Relaxed structures from a DFT study of these cases:
- a 2-atom Ta cluster on bare C54-TiSi2(001)
- a single Ta adatom on bare C54-TiSi2(001)
- a 3-atom Ta cluster on bare C54-TiSi2(001)

They can include metastable forms and reference structures, such as a clean host or a free molecule. Learned potentials proposed many of the starting structures, and made any amorphous part.

A slab (Si64TaTi32), relaxed in r2SCAN+rVV10 with the first 48 atoms held:
97
Lattice="12.5473 0 0 -1.763 12.492 0 0 0 25" pbc="T T F"
Si 4.962 0.254 2
Ti 2.242 0.781 2
Si 12.07 1.307 2
Si 9.447 1.816 2
Ti 6.727 2.342 2
Si 4.008 2.869 2
Si 1.384 3.377 2
Ti 11.212 3.904 2
Si 8.493 4.43 2
Si 5.869 4.938 2
Ti 3.15 5.465 2
Si 0.43 5.992 2
Si 10.354 6.5 2
Ti 7.634 7.027 2
Si 4.915 7.553 2
Si 2.292 8.062 2
Ti -0.428 8.588 2
Si 9.4 9.115 2
Si 6.776 9.623 2
Ti 4.057 10.15 2
Si 1.338 10.676 2
Si -1.286 11.184 2
Ti 8.542 11.711 2
Si 5.822 12.238 2
Ti 0 0 4.127
Si 9.828 0.527 4.127
Si 7.204 1.035 4.127
Ti 4.485 1.562 4.127
Si 1.765 2.088 4.127
Si 11.689 2.596 4.127
Ti 8.97 3.123 4.127
Si 6.25 3.65 4.127
Si 3.627 4.158 4.127
Ti 0.907 4.684 4.127
Si 10.735 5.211 4.127
Si 8.111 5.719 4.127
Ti 5.392 6.246 4.127
Si 2.673 6.773 4.127
Si 0.049 7.281 4.127
Ti 9.877 7.807 4.127
Si 7.158 8.334 4.127
Si 4.534 8.842 4.127
Ti 1.814 9.369 4.127
Si -0.905 9.896 4.127
Si 9.019 10.404 4.127
Ti 6.299 10.93 4.127
Si 3.58 11.457 4.127
Si 0.956 11.965 4.127
Ti 10.783 1.549 6.243
Si 9.913 4.072 6.234
Si 1.757 5.753 6.22
Ti 11.61 6.258 6.245
Si 9.01 6.691 6.222
Si 6.345 7.341 6.209
Si 1.048 8.273 6.194
Si 7.244 11.966 6.232
Ti 6.259 0.005 6.259
Si 3.533 0.528 6.278
Si 0.94 1.016 6.287
Si 8.016 2.134 6.254
Si 5.379 2.596 6.272
Si -0.015 3.696 6.298
Si 4.363 5.18 6.277
Ti 3.719 7.771 6.298
Si 10.885 8.843 6.317
Si 5.364 9.953 6.305
Si 2.764 10.338 6.306
Si 9.86 11.483 6.319
Ti 2.677 3.146 6.351
Ti 7.125 4.752 6.418
Ti 0.047 10.888 6.369
Ti 8.143 9.283 6.464
Ti 8.455 0.793 8.342
Ti 9.796 5.325 8.313
Si 5.395 6.204 8.256
Si 7.692 6.884 8.291
Ta -0.13 7.862 8.317
Si 2.386 8.908 8.336
Si 5.834 1.358 8.359
Si 3.115 1.658 8.435
Ti 0.312 2.365 8.374
Si 7.796 3.28 8.382
Ti 4.802 3.768 8.427
Si 0.356 5.189 8.365
Ti 2.862 6.167 8.378
Si 9.926 7.812 8.445
Ti 5.807 8.693 8.407
Si 7.54 10.923 8.4
Ti 2.36 11.696 8.402
Si -0.45 12.376 8.45
Si 11.091 0.333 8.454
Ti 10.36 10.274 8.487
Si 5.015 11.249 8.46
Si 10.219 2.656 8.566
Si 2.308 3.775 9.131
Si 0.379 10.265 9.146
Si 8.178 9.044 9.533

A slab (Si64TaTi32), relaxed in RPBE with the first 48 atoms held:
97
Lattice="12.5473 0 0 -1.763 12.492 0 0 0 25" pbc="T T F"
Si 4.962 0.254 2
Ti 2.242 0.781 2
Si 12.07 1.307 2
Si 9.447 1.816 2
Ti 6.727 2.342 2
Si 4.008 2.869 2
Si 1.384 3.377 2
Ti 11.212 3.904 2
Si 8.493 4.43 2
Si 5.869 4.938 2
Ti 3.15 5.465 2
Si 0.43 5.992 2
Si 10.354 6.5 2
Ti 7.634 7.027 2
Si 4.915 7.553 2
Si 2.292 8.062 2
Ti -0.428 8.588 2
Si 9.4 9.115 2
Si 6.776 9.623 2
Ti 4.057 10.15 2
Si 1.338 10.676 2
Si -1.286 11.184 2
Ti 8.542 11.711 2
Si 5.822 12.238 2
Ti 0 0 4.127
Si 9.828 0.527 4.127
Si 7.204 1.035 4.127
Ti 4.485 1.562 4.127
Si 1.765 2.088 4.127
Si 11.689 2.596 4.127
Ti 8.97 3.123 4.127
Si 6.25 3.65 4.127
Si 3.627 4.158 4.127
Ti 0.907 4.684 4.127
Si 10.735 5.211 4.127
Si 8.111 5.719 4.127
Ti 5.392 6.246 4.127
Si 2.673 6.773 4.127
Si 0.049 7.281 4.127
Ti 9.877 7.807 4.127
Si 7.158 8.334 4.127
Si 4.534 8.842 4.127
Ti 1.814 9.369 4.127
Si -0.905 9.896 4.127
Si 9.019 10.404 4.127
Ti 6.299 10.93 4.127
Si 3.58 11.457 4.127
Si 0.956 11.965 4.127
Si 1.767 5.746 6.25
Si 6.35 7.34 6.248
Si 1.038 8.28 6.225
Ti 6.261 0.002 6.28
Si 3.534 0.526 6.318
Si 0.941 1.013 6.326
Ti 10.779 1.551 6.276
Si 8.011 2.135 6.296
Si 5.39 2.579 6.317
Si -0.018 3.69 6.332
Si 9.909 4.074 6.271
Si 4.372 5.169 6.316
Ti 11.613 6.255 6.272
Si 8.999 6.699 6.268
Ti 3.717 7.77 6.326
Si 5.366 9.956 6.339
Si 2.769 10.347 6.339
Si 7.247 11.963 6.273
Ti 2.677 3.149 6.393
Ti 7.124 4.745 6.439
Si 10.875 8.844 6.366
Ti 0.05 10.881 6.411
Si 9.863 11.48 6.358
Ti 8.138 9.293 6.504
Si 5.384 6.195 8.333
Ti 8.471 0.803 8.422
Ti 0.317 2.371 8.45
Si 0.33 5.171 8.438
Ti 9.809 5.337 8.385
Ti 2.847 6.182 8.446
Si 7.687 6.874 8.402
Ta -0.121 7.85 8.385
Si 2.415 8.919 8.408
Si 11.113 0.336 8.515
Si 5.851 1.302 8.45
Si 3.123 1.663 8.506
Si 7.765 3.3 8.452
Ti 4.826 3.755 8.502
Ti 5.766 8.694 8.477
Si 7.547 10.915 8.476
Si 5.004 11.29 8.541
Ti 2.365 11.691 8.477
Si -0.454 12.372 8.517
Si 10.223 2.691 8.601
Si 9.919 7.827 8.561
Ti 10.357 10.284 8.572
Si 2.319 3.78 9.251
Si 0.381 10.259 9.267
Si 8.151 9.043 9.686

A slab (Si64TaTi32), relaxed in PBEsol with the first 48 atoms held:
97
Lattice="12.5473 0 0 -1.763 12.492 0 0 0 25" pbc="T T F"
Si 4.962 0.254 2
Ti 2.242 0.781 2
Si 12.07 1.307 2
Si 9.447 1.816 2
Ti 6.727 2.342 2
Si 4.008 2.869 2
Si 1.384 3.377 2
Ti 11.212 3.904 2
Si 8.493 4.43 2
Si 5.869 4.938 2
Ti 3.15 5.465 2
Si 0.43 5.992 2
Si 10.354 6.5 2
Ti 7.634 7.027 2
Si 4.915 7.553 2
Si 2.292 8.062 2
Ti -0.428 8.588 2
Si 9.4 9.115 2
Si 6.776 9.623 2
Ti 4.057 10.15 2
Si 1.338 10.676 2
Si -1.286 11.184 2
Ti 8.542 11.711 2
Si 5.822 12.238 2
Ti 0 0 4.127
Si 9.828 0.527 4.127
Si 7.204 1.035 4.127
Ti 4.485 1.562 4.127
Si 1.765 2.088 4.127
Si 11.689 2.596 4.127
Ti 8.97 3.123 4.127
Si 6.25 3.65 4.127
Si 3.627 4.158 4.127
Ti 0.907 4.684 4.127
Si 10.735 5.211 4.127
Si 8.111 5.719 4.127
Ti 5.392 6.246 4.127
Si 2.673 6.773 4.127
Si 0.049 7.281 4.127
Ti 9.877 7.807 4.127
Si 7.158 8.334 4.127
Si 4.534 8.842 4.127
Ti 1.814 9.369 4.127
Si -0.905 9.896 4.127
Si 9.019 10.404 4.127
Ti 6.299 10.93 4.127
Si 3.58 11.457 4.127
Si 0.956 11.965 4.127
Ti 6.261 0.005 6.247
Ti 10.777 1.549 6.231
Si 8.022 2.131 6.245
Si 9.905 4.075 6.24
Si 1.76 5.736 6.211
Ti 11.611 6.251 6.247
Si 9.013 6.699 6.221
Si 6.338 7.343 6.207
Si 1.045 8.281 6.19
Si 7.225 11.975 6.226
Si 3.546 0.522 6.272
Si 0.932 1.019 6.276
Si 5.375 2.593 6.269
Ti 2.681 3.145 6.342
Si -0.008 3.689 6.298
Si 4.366 5.182 6.276
Ti 3.718 7.772 6.299
Si 10.884 8.839 6.314
Si 5.376 9.95 6.294
Si 2.761 10.35 6.301
Si 9.87 11.474 6.311
Ti 7.12 4.755 6.405
Ti 0.051 10.884 6.362
Ti 8.139 9.291 6.453
Ti 8.47 0.808 8.331
Ti 9.767 5.351 8.311
Si 5.367 6.207 8.268
Si 7.675 6.871 8.303
Ta -0.129 7.852 8.308
Si 2.404 8.913 8.335
Si 11.125 0.325 8.421
Si 5.831 1.335 8.358
Si 3.117 1.662 8.425
Ti 0.318 2.352 8.371
Si 7.747 3.286 8.369
Ti 4.804 3.769 8.41
Si 0.315 5.185 8.369
Ti 2.841 6.183 8.359
Ti 5.807 8.694 8.393
Si 7.55 10.935 8.388
Si 4.999 11.253 8.434
Ti 2.359 11.701 8.396
Si -0.461 12.371 8.433
Si 10.225 2.734 8.459
Si 9.928 7.819 8.458
Ti 10.356 10.268 8.472
Si 2.298 3.794 9.067
Si 0.377 10.257 9.104
Si 8.168 9.046 9.517

A slab (Si64Ta2Ti32), relaxed in r2SCAN+rVV10 with the first 48 atoms held:
98
Lattice="12.5473 0 0 -1.763 12.492 0 0 0 25" pbc="T T F"
Si 4.962 0.254 2
Ti 2.242 0.781 2
Si 12.07 1.307 2
Si 9.447 1.816 2
Ti 6.727 2.342 2
Si 4.008 2.869 2
Si 1.384 3.377 2
Ti 11.212 3.904 2
Si 8.493 4.43 2
Si 5.869 4.938 2
Ti 3.15 5.465 2
Si 0.43 5.992 2
Si 10.354 6.5 2
Ti 7.634 7.027 2
Si 4.915 7.553 2
Si 2.292 8.062 2
Ti -0.428 8.588 2
Si 9.4 9.115 2
Si 6.776 9.623 2
Ti 4.057 10.15 2
Si 1.338 10.676 2
Si -1.286 11.184 2
Ti 8.542 11.711 2
Si 5.822 12.238 2
Ti 0 0 4.127
Si 9.828 0.527 4.127
Si 7.204 1.035 4.127
Ti 4.485 1.562 4.127
Si 1.765 2.088 4.127
Si 11.689 2.596 4.127
Ti 8.97 3.123 4.127
Si 6.25 3.65 4.127
Si 3.627 4.158 4.127
Ti 0.907 4.684 4.127
Si 10.735 5.211 4.127
Si 8.111 5.719 4.127
Ti 5.392 6.246 4.127
Si 2.673 6.773 4.127
Si 0.049 7.281 4.127
Ti 9.877 7.807 4.127
Si 7.158 8.334 4.127
Si 4.534 8.842 4.127
Ti 1.814 9.369 4.127
Si -0.905 9.896 4.127
Si 9.019 10.404 4.127
Ti 6.299 10.93 4.127
Si 3.58 11.457 4.127
Si 0.956 11.965 4.127
Si 1.862 5.707 6.052
Si 9.848 4.226 6.223
Ti 7.144 4.693 6.231
Ti 11.659 6.253 6.215
Si 8.913 6.768 6.246
Si 5.548 9.81 6.22
Si 3.569 0.53 6.275
Si 0.95 0.995 6.296
Ti 10.758 1.607 6.293
Si 7.989 2.168 6.293
Si 5.368 2.615 6.261
Si 6.379 7.222 6.294
Ti 3.653 7.811 6.269
Si 10.841 8.798 6.322
Si 2.688 10.32 6.338
Si 9.884 11.47 6.279
Si 7.196 12.012 6.273
Ti 2.644 3.155 6.365
Si -0.005 3.785 6.37
Si 4.383 5.278 6.352
Si 1.02 8.144 6.362
Ti 8.138 9.377 6.384
Ti 0.089 10.847 6.403
Ti 4.515 12.471 6.39
Si 4.339 10.259 8.188
Si 10.355 3.155 8.281
Si 9.406 7.917 8.337
Si 11.352 0.222 8.355
Ti 8.658 0.985 8.393
Si 5.734 1.563 8.418
Ti 0.421 2.389 8.385
Si 7.485 3.496 8.441
Ti 4.778 3.957 8.396
Ti 9.318 5.453 8.387
Ti 1.914 5.836 8.421
Ta -0.48 7.828 8.442
Ti 6.091 8.495 8.399
Si 7.68 11.07 8.414
Si 3.134 1.645 8.452
Si 6.624 5.826 8.499
Ti 10.348 10.243 8.48
Ti 2.34 11.77 8.462
Si -0.436 12.324 8.484
Si -0.61 5.105 8.56
Ta 2.332 8.695 8.563
Si 4.27 6.721 8.657
Si 0.324 10.186 9.225
Si 2.43 3.581 9.34
Si 4.92 12.205 9.346
Si 8.177 9.309 9.749

A slab (Si64Ta2Ti32), relaxed in RPBE with the first 48 atoms held:
98
Lattice="12.5473 0 0 -1.763 12.492 0 0 0 25" pbc="T T F"
Si 4.962 0.254 2
Ti 2.242 0.781 2
Si 12.07 1.307 2
Si 9.447 1.816 2
Ti 6.727 2.342 2
Si 4.008 2.869 2
Si 1.384 3.377 2
Ti 11.212 3.904 2
Si 8.493 4.43 2
Si 5.869 4.938 2
Ti 3.15 5.465 2
Si 0.43 5.992 2
Si 10.354 6.5 2
Ti 7.634 7.027 2
Si 4.915 7.553 2
Si 2.292 8.062 2
Ti -0.428 8.588 2
Si 9.4 9.115 2
Si 6.776 9.623 2
Ti 4.057 10.15 2
Si 1.338 10.676 2
Si -1.286 11.184 2
Ti 8.542 11.711 2
Si 5.822 12.238 2
Ti 0 0 4.127
Si 9.828 0.527 4.127
Si 7.204 1.035 4.127
Ti 4.485 1.562 4.127
Si 1.765 2.088 4.127
Si 11.689 2.596 4.127
Ti 8.97 3.123 4.127
Si 6.25 3.65 4.127
Si 3.627 4.158 4.127
Ti 0.907 4.684 4.127
Si 10.735 5.211 4.127
Si 8.111 5.719 4.127
Ti 5.392 6.246 4.127
Si 2.673 6.773 4.127
Si 0.049 7.281 4.127
Ti 9.877 7.807 4.127
Si 7.158 8.334 4.127
Si 4.534 8.842 4.127
Ti 1.814 9.369 4.127
Si -0.905 9.896 4.127
Si 9.019 10.404 4.127
Ti 6.299 10.93 4.127
Si 3.58 11.457 4.127
Si 0.956 11.965 4.127
Si 1.854 5.716 6.085
Ti -0.879 6.246 6.248
Si 3.574 0.527 6.316
Si 0.949 0.995 6.339
Ti 10.759 1.604 6.306
Si 7.998 2.161 6.328
Si 5.371 2.611 6.3
Si 9.871 4.208 6.269
Ti 7.148 4.691 6.265
Si 8.924 6.763 6.286
Si 6.376 7.226 6.322
Ti 3.65 7.809 6.305
Si 5.532 9.825 6.257
Si 9.877 11.471 6.325
Si 7.221 12.015 6.311
Ti 2.645 3.158 6.406
Si -0.005 3.768 6.395
Si 4.386 5.273 6.387
Si 1.011 8.157 6.413
Si 10.83 8.802 6.369
Ti 8.131 9.383 6.405
Si 2.692 10.311 6.387
Ti 0.082 10.849 6.449
Ti 4.524 12.462 6.433
Si 4.372 10.268 8.283
Si 11.293 0.235 8.415
Si 10.367 3.106 8.358
Si 9.32 7.926 8.421
Ti 8.652 0.997 8.48
Si 5.756 1.555 8.483
Si 3.147 1.657 8.524
Ti 0.442 2.404 8.472
Si 7.504 3.494 8.505
Ti 4.79 3.966 8.472
Ti 9.33 5.443 8.462
Ti 1.92 5.799 8.487
Si 6.645 5.847 8.542
Ta -0.514 7.817 8.515
Ti 6.146 8.498 8.477
Si 7.513 11.019 8.495
Ti 2.346 11.764 8.538
Si -0.604 5.093 8.636
Ta 2.337 8.689 8.637
Ti 10.333 10.255 8.568
Si -0.442 12.331 8.559
Si 4.278 6.729 8.73
Si 0.319 10.177 9.327
Si 2.456 3.575 9.513
Si 4.926 12.206 9.507
Si 8.195 9.35 9.931

A slab (Si64Ta2Ti32), relaxed in PBEsol with the first 48 atoms held:
98
Lattice="12.5473 0 0 -1.763 12.492 0 0 0 25" pbc="T T F"
Si 4.962 0.254 2
Ti 2.242 0.781 2
Si 12.07 1.307 2
Si 9.447 1.816 2
Ti 6.727 2.342 2
Si 4.008 2.869 2
Si 1.384 3.377 2
Ti 11.212 3.904 2
Si 8.493 4.43 2
Si 5.869 4.938 2
Ti 3.15 5.465 2
Si 0.43 5.992 2
Si 10.354 6.5 2
Ti 7.634 7.027 2
Si 4.915 7.553 2
Si 2.292 8.062 2
Ti -0.428 8.588 2
Si 9.4 9.115 2
Si 6.776 9.623 2
Ti 4.057 10.15 2
Si 1.338 10.676 2
Si -1.286 11.184 2
Ti 8.542 11.711 2
Si 5.822 12.238 2
Ti 0 0 4.127
Si 9.828 0.527 4.127
Si 7.204 1.035 4.127
Ti 4.485 1.562 4.127
Si 1.765 2.088 4.127
Si 11.689 2.596 4.127
Ti 8.97 3.123 4.127
Si 6.25 3.65 4.127
Si 3.627 4.158 4.127
Ti 0.907 4.684 4.127
Si 10.735 5.211 4.127
Si 8.111 5.719 4.127
Ti 5.392 6.246 4.127
Si 2.673 6.773 4.127
Si 0.049 7.281 4.127
Ti 9.877 7.807 4.127
Si 7.158 8.334 4.127
Si 4.534 8.842 4.127
Ti 1.814 9.369 4.127
Si -0.905 9.896 4.127
Si 9.019 10.404 4.127
Ti 6.299 10.93 4.127
Si 3.58 11.457 4.127
Si 0.956 11.965 4.127
Si 1.857 5.696 6.053
Si 9.843 4.218 6.219
Ti 7.148 4.692 6.227
Ti 11.659 6.251 6.212
Si 8.916 6.763 6.241
Si 5.552 9.824 6.221
Si 3.582 0.526 6.272
Si 0.936 1.004 6.288
Ti 10.757 1.604 6.282
Si 8.002 2.16 6.283
Si 5.361 2.619 6.257
Si -0.001 3.763 6.346
Si 4.397 5.28 6.341
Si 6.366 7.227 6.284
Ti 3.645 7.813 6.267
Si 10.838 8.803 6.317
Si 2.683 10.322 6.333
Si 9.888 11.459 6.274
Si 7.211 12.022 6.26
Ti 2.647 3.161 6.365
Si 1.009 8.156 6.358
Ti 8.134 9.377 6.383
Ti 0.084 10.853 6.395
Ti 4.521 12.466 6.387
Si 4.34 10.243 8.199
Si 11.294 0.209 8.339
Si 10.363 3.131 8.277
Si 9.375 7.913 8.323
Ti 8.67 0.995 8.384
Si 3.136 1.64 8.448
Si 5.743 1.562 8.409
Ti 0.421 2.384 8.377
Si 7.516 3.485 8.417
Ti 4.805 3.969 8.384
Ti 9.336 5.442 8.373
Ti 1.914 5.88 8.411
Ta -0.501 7.825 8.432
Ti 6.117 8.506 8.394
Si 7.513 11.03 8.411
Ti 2.349 11.764 8.447
Si -0.591 5.101 8.529
Si 6.654 5.871 8.45
Ta 2.33 8.693 8.542
Ti 10.341 10.245 8.471
Si -0.453 12.327 8.468
Si 4.28 6.731 8.627
Si 0.322 10.178 9.185
Si 2.433 3.616 9.256
Si 4.96 12.195 9.315
Si 8.197 9.324 9.751

A slab (Si64Ta3Ti32), relaxed in r2SCAN+rVV10 with the first 48 atoms held:
99
Lattice="12.5473 0 0 -1.763 12.492 0 0 0 25" pbc="T T F"
Si 4.962 0.254 2
Ti 2.242 0.781 2
Si 12.07 1.307 2
Si 9.447 1.816 2
Ti 6.727 2.342 2
Si 4.008 2.869 2
Si 1.384 3.377 2
Ti 11.212 3.904 2
Si 8.493 4.43 2
Si 5.869 4.938 2
Ti 3.15 5.465 2
Si 0.43 5.992 2
Si 10.354 6.5 2
Ti 7.634 7.027 2
Si 4.915 7.553 2
Si 2.292 8.062 2
Ti -0.428 8.588 2
Si 9.4 9.115 2
Si 6.776 9.623 2
Ti 4.057 10.15 2
Si 1.338 10.676 2
Si -1.286 11.184 2
Ti 8.542 11.711 2
Si 5.822 12.238 2
Ti 0 0 4.127
Si 9.828 0.527 4.127
Si 7.204 1.035 4.127
Ti 4.485 1.562 4.127
Si 1.765 2.088 4.127
Si 11.689 2.596 4.127
Ti 8.97 3.123 4.127
Si 6.25 3.65 4.127
Si 3.627 4.158 4.127
Ti 0.907 4.684 4.127
Si 10.735 5.211 4.127
Si 8.111 5.719 4.127
Ti 5.392 6.246 4.127
Si 2.673 6.773 4.127
Si 0.049 7.281 4.127
Ti 9.877 7.807 4.127
Si 7.158 8.334 4.127
Si 4.534 8.842 4.127
Ti 1.814 9.369 4.127
Si -0.905 9.896 4.127
Si 9.019 10.404 4.127
Ti 6.299 10.93 4.127
Si 3.58 11.457 4.127
Si 0.956 11.965 4.127
Si 8.953 6.802 6.123
Si 5.421 2.546 6.214
Si 1.839 5.987 6.229
Ti 0.008 10.941 6.24
Si 3.557 0.486 6.255
Si 0.923 1.016 6.317
Si 8.028 2.094 6.269
Si -0.161 3.582 6.258
Si 9.783 4.31 6.287
Ti 7.107 4.678 6.274
Si 4.455 5.154 6.319
Ti 11.664 6.232 6.255
Si 6.42 7.283 6.289
Ti 3.707 7.762 6.299
Si 0.807 8.436 6.269
Si 10.794 8.846 6.301
Ti 8.068 9.372 6.323
Si 5.381 9.915 6.296
Si 2.787 10.306 6.308
Si 9.833 11.485 6.285
Si 7.259 11.953 6.284
Ti 4.541 12.465 6.275
Ti 10.714 1.617 6.415
Ti 2.686 3.163 6.425
Si 1.126 4.618 7.944
Si 8.644 3.445 8.335
Ti 8.26 6.09 8.292
Ti 8.418 0.796 8.388
Si 3.384 1.564 8.405
Ti 5.279 3.628 8.375
Si 5.707 6.103 8.35
Ti 5.884 8.627 8.405
Si 2.86 8.941 8.445
Ti 10.432 10.127 8.395
Ti 2.3 11.596 8.393
Si -0.315 12.222 8.441
Si 11.283 0.078 8.468
Ti 0.482 2.249 8.532
Ta 11.181 4.504 8.517
Ti 3.2 6.015 8.539
Ta 0.658 7.097 8.528
Si 10.524 7.348 8.47
Si 0.498 9.823 8.533
Si 7.59 10.807 8.464
Si 4.959 11.159 8.46
Si 5.817 0.923 8.72
Si 8.437 8.636 8.958
Si 10.498 2.119 9.291
Si 2.813 3.589 9.424
Ta 0.836 5.036 10.322
Si 11.388 6.428 10.46

A slab (Si64Ta3Ti32), relaxed in RPBE with the first 48 atoms held:
99
Lattice="12.5473 0 0 -1.763 12.492 0 0 0 25" pbc="T T F"
Si 4.962 0.254 2
Ti 2.242 0.781 2
Si 12.07 1.307 2
Si 9.447 1.816 2
Ti 6.727 2.342 2
Si 4.008 2.869 2
Si 1.384 3.377 2
Ti 11.212 3.904 2
Si 8.493 4.43 2
Si 5.869 4.938 2
Ti 3.15 5.465 2
Si 0.43 5.992 2
Si 10.354 6.5 2
Ti 7.634 7.027 2
Si 4.915 7.553 2
Si 2.292 8.062 2
Ti -0.428 8.588 2
Si 9.4 9.115 2
Si 6.776 9.623 2
Ti 4.057 10.15 2
Si 1.338 10.676 2
Si -1.286 11.184 2
Ti 8.542 11.711 2
Si 5.822 12.238 2
Ti 0 0 4.127
Si 9.828 0.527 4.127
Si 7.204 1.035 4.127
Ti 4.485 1.562 4.127
Si 1.765 2.088 4.127
Si 11.689 2.596 4.127
Ti 8.97 3.123 4.127
Si 6.25 3.65 4.127
Si 3.627 4.158 4.127
Ti 0.907 4.684 4.127
Si 10.735 5.211 4.127
Si 8.111 5.719 4.127
Ti 5.392 6.246 4.127
Si 2.673 6.773 4.127
Si 0.049 7.281 4.127
Ti 9.877 7.807 4.127
Si 7.158 8.334 4.127
Si 4.534 8.842 4.127
Ti 1.814 9.369 4.127
Si -0.905 9.896 4.127
Si 9.019 10.404 4.127
Ti 6.299 10.93 4.127
Si 3.58 11.457 4.127
Si 0.956 11.965 4.127
Si 8.949 6.808 6.148
Si 5.408 2.558 6.22
Si 3.563 0.484 6.296
Si 8.019 2.087 6.308
Si -0.143 3.589 6.306
Si 9.795 4.296 6.337
Ti 7.12 4.678 6.289
Si 1.848 5.959 6.272
Ti 11.658 6.238 6.297
Si 6.409 7.282 6.33
Ti 3.699 7.762 6.313
Si 0.806 8.416 6.31
Si 10.795 8.845 6.334
Si 5.385 9.91 6.331
Ti 0.014 10.935 6.27
Si 9.837 11.488 6.323
Si 7.254 11.951 6.324
Ti 4.532 12.47 6.326
Si 0.926 1.016 6.358
Si 4.468 5.154 6.366
Ti 8.077 9.367 6.362
Si 2.79 10.295 6.351
Ti 10.712 1.622 6.462
Ti 2.698 3.154 6.458
Si 1.184 4.591 8.05
Ti 8.301 6.063 8.347
Si 8.636 3.428 8.43
Ti 5.401 3.576 8.433
Si 5.758 6.069 8.448
Si 11.291 0.082 8.537
Ti 8.409 0.796 8.464
Si 3.396 1.559 8.472
Ti 5.868 8.606 8.479
Si 2.912 8.9 8.537
Ti 10.436 10.122 8.469
Si 7.598 10.794 8.531
Si 4.965 11.137 8.525
Ti 2.302 11.576 8.468
Si -0.318 12.199 8.506
Ti 0.504 2.234 8.622
Ta 11.198 4.5 8.608
Ti 3.255 6.047 8.623
Ta 0.688 7.08 8.626
Si 10.557 7.344 8.561
Si 0.507 9.783 8.557
Si 5.822 0.881 8.872
Si 8.442 8.611 9.047
Si 10.505 2.114 9.427
Si 2.907 3.595 9.563
Ta 0.863 5.011 10.452
Si 11.403 6.429 10.6

A slab (Si64Ta3Ti32), relaxed in PBEsol with the first 48 atoms held:
99
Lattice="12.5473 0 0 -1.763 12.492 0 0 0 25" pbc="T T F"
Si 4.962 0.254 2
Ti 2.242 0.781 2
Si 12.07 1.307 2
Si 9.447 1.816 2
Ti 6.727 2.342 2
Si 4.008 2.869 2
Si 1.384 3.377 2
Ti 11.212 3.904 2
Si 8.493 4.43 2
Si 5.869 4.938 2
Ti 3.15 5.465 2
Si 0.43 5.992 2
Si 10.354 6.5 2
Ti 7.634 7.027 2
Si 4.915 7.553 2
Si 2.292 8.062 2
Ti -0.428 8.588 2
Si 9.4 9.115 2
Si 6.776 9.623 2
Ti 4.057 10.15 2
Si 1.338 10.676 2
Si -1.286 11.184 2
Ti 8.542 11.711 2
Si 5.822 12.238 2
Ti 0 0 4.127
Si 9.828 0.527 4.127
Si 7.204 1.035 4.127
Ti 4.485 1.562 4.127
Si 1.765 2.088 4.127
Si 11.689 2.596 4.127
Ti 8.97 3.123 4.127
Si 6.25 3.65 4.127
Si 3.627 4.158 4.127
Ti 0.907 4.684 4.127
Si 10.735 5.211 4.127
Si 8.111 5.719 4.127
Ti 5.392 6.246 4.127
Si 2.673 6.773 4.127
Si 0.049 7.281 4.127
Ti 9.877 7.807 4.127
Si 7.158 8.334 4.127
Si 4.534 8.842 4.127
Ti 1.814 9.369 4.127
Si -0.905 9.896 4.127
Si 9.019 10.404 4.127
Ti 6.299 10.93 4.127
Si 3.58 11.457 4.127
Si 0.956 11.965 4.127
Si 8.951 6.822 6.125
Si 3.574 0.479 6.248
Si 5.428 2.519 6.243
Si 1.841 5.975 6.226
Ti 0.013 10.941 6.231
Ti 4.545 12.449 6.247
Si 0.912 1.018 6.31
Si 8.031 2.085 6.266
Si -0.167 3.585 6.252
Si 9.778 4.303 6.288
Ti 7.105 4.67 6.281
Si 4.456 5.157 6.316
Ti 11.663 6.234 6.252
Si 6.411 7.285 6.282
Ti 3.7 7.759 6.294
Si 0.81 8.433 6.262
Si 10.787 8.851 6.295
Ti 8.066 9.374 6.309
Si 5.39 9.906 6.289
Si 2.779 10.311 6.298
Si 9.844 11.477 6.275
Si 7.251 11.956 6.277
Ti 10.713 1.616 6.404
Ti 2.688 3.162 6.419
Si 1.133 4.599 7.944
Si 8.613 3.435 8.337
Ti 8.288 6.059 8.282
Si 11.284 0.079 8.449
Ti 8.425 0.781 8.384
Si 3.33 1.559 8.401
Ti 5.24 3.661 8.379
Si 5.725 6.107 8.351
Si 10.547 7.361 8.434
Ti 5.884 8.623 8.394
Si 2.901 8.95 8.432
Ti 10.43 10.131 8.391
Si 7.593 10.794 8.45
Si 4.948 11.16 8.426
Ti 2.295 11.6 8.381
Si -0.341 12.207 8.423
Ti 0.48 2.245 8.516
Ta 11.182 4.508 8.509
Ti 3.209 6 8.521
Ta 0.683 7.08 8.513
Si 0.499 9.787 8.477
Si 5.806 1 8.57
Si 8.442 8.61 8.898
Si 10.495 2.126 9.255
Si 2.813 3.595 9.431
Ta 0.825 5.034 10.313
Si 11.384 6.439 10.433
